First-principles data

crystal; symmetry; case; method; remark; result
AlN(10-10) with 1 ML NH2 atop surface Al and 1 ML H atop surface N (one per site); -; "band of the rock of NH2 bonded to Al (mixed with the wag of NH2 bonded to Al; the lower in wavenumber of 2 such; one mode per cell) at the reacting site after the step N-H* + Hf(NMe2)4 → N-Hf(NMe2)3* + HNMe2, 0.9 nm² cell"; r2SCAN+rVV10; "noisy force constants; the product may have lower forms; less sure, as it couples to atoms that were held"; harmonic frequency 658 cm^-1
β-Si3N4(0001) with surface densities of 6.0 nm⁻² for NH2 and 6.0 nm⁻² for NH; -; band of the N-H stretch of weakly hydrogen-bonded NH bonded to two Si (one mode per cell) at the reacting site after the step N-H* + SiHCl3 → N-SiHCl2* + HCl, 1.5 nm² cell; DFT (PBEsol); "such values missed their lab check in r2SCAN+rVV10; the product may have lower forms"; harmonic frequency 3325 cm^-1
3C-SiC; F-43m; N on C's site next to interstitial H, 3C polytype, charge 0, C2v symmetry, local vibrational mode: the highest of 4; HSE06 at r2SCAN's lattice; -; harmonic vibrational frequency 1658 cm^-1
(101)-oriented alpha-cristobalite SiO2 with 4.9 Q3 Si-OH surface sites per nm²; -; band of the symmetric C-H stretch of CH3 bonded to Si (3 modes per cell) at the reacting site before the step O-SiMe3* + SiH2(NEt2)2 → O-SiH2(NEt2)* + SiMe3(NEt2) (earlier: SiMe3(NMe2) binds at O-H and loses NMe2 as HNMe2), 1.6 nm² cell; rev-vdW-DF2; such values missed their lab check in r2SCAN+rVV10; harmonic freq. (intensity-weighted avg.) 2931 cm^-1
hydroxylated TiO2 (anatase) (001), terminal OH density 4.7/nm²; -; "band of the bend of OH bonded to Ti (mixed with the Ti-O stretch of OH bonded to Ti; the 2nd highest in wavenumber of 4 such; 2 modes per cell), 1.3 nm² cell"; r2SCAN+rVV10; "such values missed their lab check in r2SCAN+rVV10; the real surface's full reconstruction is left out"; "harmonic freq. (intensity-weighted avg.) 888 cm^-1; harmonic frequency ω of the deuterated analog (D for H) 646 cm^-1"
zinc-blende ZnS(110), with one H2S for each top Zn, a third of them split into SH and H; -; "band of the wag of SH2 bonded to Zn (the lower in wavenumber of 2 such; 2 modes per cell) at the reacting site before the step S-H* + SiMe3(NMe2) → S-SiMe3* + HNMe2, 1.2 nm² cell"; DFT (PBEsol); -; harmonic freq. (intensity-weighted avg.) 552 cm^-1
InGaZnO4 (amorphous, surface OH: 6.9 nm⁻²); -; band of the antisymmetric deformation of CH3 bonded to C (6 modes per cell) at the reacting site after the step O-H* + Si(OEt)4 → O-Si(OEt)3* + EtOH, 1.2 nm² cell; r2SCAN+rVV10; "such values missed their lab check in r2SCAN+rVV10; one small patch, and a learned potential made the glass; the product may have lower forms"; "harmonic freq. (intensity-weighted avg.) 1473 cm^-1; harmonic frequency ω of the deuterated analog (D for H) 1056 cm^-1"
ordered Hf0.5Zr0.5O2; Pc; (La_{Hf} + H_{i}) complex, polar orthorhombic phase, Hf and Zr in alternate (001) planes, charge -2, C1 symmetry, local vibrational mode: the highest of 3; PBEsol at r2SCAN's lattice; -; harmonic vibrational frequency 1413 cm^-1
diamond-cubic Ge; Fd-3m; N on Ge's site next to Sn on Ge's site, at the measured lattice, charge 0, C3v symmetry, local vibrational mode: the highest of 2; RPBE; -; harmonic mode frequency ω (64-site supercell, Brillouin zone sampled at one point) 417 cm^-1
zinc blende gallium arsenide; -; (B_{Ga} + Va_{As}) complex, charge +3, C3v symmetry, local vibrational mode: the 2nd highest of 2; RPBE at r2SCAN's lattice; -; harmonic mode frequency ω (64-site supercell, Brillouin zone sampled at one point) 354 cm^-1
theta-alumina; -; H_{i}, charge -1, Cs symmetry, local vibrational mode: the 3rd highest of 3, a bend or wag of H across its bonds to Al and Al; RPBE at r2SCAN's lattice; -; harmonic vibrational frequency 1195 cm^-1
dimerized 2×1 (100) surface of Si0.5Ge0.5 with one hydrogen atom chemisorbed on each dimer atom; -; band of the wag of CH2 bonded to C and N (3 modes per cell) at the reacting site after the step Si-H* + Hf(NEtMe)4 → Si-Hf(NEtMe)3* + HNEtMe, 1.2 nm² cell; rev-vdW-DF2; "one random arrangement of the alloy; the product may have lower forms"; harmonic freq. (intensity-weighted avg.) 1326 cm^-1
hexagonal La2O3; P-3m1; N on O's site next to Si on La's site, charge +3, at a 4-fold site of O, C1 symmetry, local vibrational mode: the 2nd highest of 5; r2SCAN meta-GGA; its lab check passed, but had no case like this; "harmonic vibrational frequency 930 cm^-1; harmonic LVM frequency ω with ³⁰Si instead of ²⁸Si as the defect Si atom 916 cm^-1"
ZnTe; F-43m; Al on Zn's site next to interstitial H, charge 0, C3v symmetry, local vibrational mode: the highest of 3, mainly a stretch of Al-H; PBEsol at r2SCAN's lattice; -; harmonic mode frequency ω (64-site supercell, Brillouin zone sampled at one point) 1659 cm^-1
uncovered (111) face of iridium; -; gain peak (mostly the antisymmetric C-H stretch of CH2 bonded to two C) in the infrared difference spectrum (after less before, reacting groups only, field normal to the surface, 20 cm-1 line width) of the step Ru(EtCp)2 → C14H17Ru* + H* (Ru(EtCp)2 dissociates at a C-H bond of an ethyl's CH3), 1.0 nm² cell; r2SCAN+rVV10; "such values missed their lab check in r2SCAN+rVV10; the product may have lower forms"; harmonic frequency 3003 cm^-1
bare Mo(110); -; band of the C-H stretch of CH bonded to two C and two Mo (4 modes per cell) at the reacting site before the step C5H5* + H* → CpH (earlier: CpH dissociates at a bond to H), 1.1 nm² cell; DFT (PBEsol); such values missed their lab check in r2SCAN+rVV10; harmonic freq. (intensity-weighted avg.) 3047 cm^-1
Si(100)-(2×1) with 0.5 ML NH2 and 0.5 ML H (one of each on every dimer, NH2 all on one side of the row); -; "band of the rock of CH3 bonded to N (mixed with the rock of CH3 bonded to C; rock of CH2 bonded to C and N; the higher in wavenumber of 2 such; 3 modes per cell) at the reacting site after the step N-H* + Hf(NEtMe)4 → N-Hf(NEtMe)3* + HNEtMe, 1.2 nm² cell"; r2SCAN+rVV10; the product may have lower forms; harmonic freq. (intensity-weighted avg.) 1221 cm^-1
bixbyite indium oxide; Ia-3; (W_{In} + O_{i}) complex, charge +1, C1 symmetry, local vibrational mode: the 2nd highest of 5; HSE06 at r2SCAN's lattice; its lab check passed, but had no case like this; harmonic vibrational frequency 735 cm^-1
uncovered (0001) face of ruthenium; -; band of the wag of NH2 bonded to two Ru (one mode per cell) at the reacting site before the step NH2* → NH* + H* (earlier: NH2 is adsorbed alone), 1.0 nm² cell; DFT (PBEsol); such values missed their lab check in r2SCAN+rVV10; harmonic frequency 692 cm^-1
H-terminated diamond(111) (one H per surface C atom); -; "band of the antisymmetric Hf-N stretch of N bonded to two C and Hf (mixed with the torsion of CH3 bonded to N; skeletal bend at N bonded to two C and Hf; 2 modes per cell) at the reacting site after the step C-H* + Hf(NMe2)4 → C-Hf(NMe2)3* + HNMe2, 0.9 nm² cell"; r2SCAN+rVV10; "the product may have lower forms; less sure, as it couples to atoms that were held"; harmonic freq. (intensity-weighted avg.) 303 cm^-1
hydroxylated monoclinic ZrO2(-111), with 4.5 bridging OH per nm²; -; "band of the Zr-O stretch of O bonded to Hf and Zr (mixed with the antisymmetric Zr-O stretch of O bonded to Hf and three Zr; the lower in wavenumber of 2 such; one mode per cell) at the reacting site after the step O-H* + O-HfCl3* → (O)2HfCl2* + HCl (earlier: HfCl4 binds at O-H and loses Cl as HCl), 1.3 nm² cell"; r2SCAN+rVV10; "such values missed their lab check in r2SCAN+rVV10; the product may have lower forms; less sure, as it couples to atoms that were held"; "harmonic frequency 655 cm^-1; harmonic frequency ω of the deuterated analog (D for H) 659 cm^-1"
bare W(110); -; "band of the C-H stretch of CH bonded to two C and W (mixed with the C-H stretch of CH bonded to two C and two W; the 3rd highest in wavenumber of 3 such; one mode per cell) at the reacting site after the step aniline → NHPh* + H* (aniline dissociates at a bond to H), 1.1 nm² cell"; DFT (PBEsol); "such values missed their lab check in r2SCAN+rVV10; the product may have lower forms"; harmonic frequency 2945 cm^-1
hydroxylated monoclinic HfO2(-111) slab carrying 2.3 bridging and 2.3 terminal OH groups per square nanometer; -; "band of the antisymmetric stretch of H bonded to Hf and Si (the lower in wavenumber of 2 such; one mode per cell) at the reacting site after the step O-H* + SiH3(NSi2H6) → O-SiH3* + disilazane, 1.3 nm² cell"; DFT (PBEsol); "such values missed their lab check in r2SCAN+rVV10; the product may have lower forms"; harmonic frequency 1434 cm^-1
2H-tungsten disulfide; -; (N_{S} + Ta_{W}) complex, 2H polytype, at the measured lattice, charge 0, Cs symmetry, local vibrational mode: the highest of 4; DFT (PBEsol); -; harmonic vibrational frequency 621 cm^-1